Calculated properties

Crystal & Space group & Method & Result \\
\hline
Mg4TiSiO8 & F-43m & DFT (PBEsol) & volume 10.0 Å³/atom \\
Ti$_2$ZrMoC$_4$ & Pmmm, no. 47 & hybrid DFT (HSE06) & N(E) within ~0.2 eV of E$_F$ 0.297 states/eV per atom \\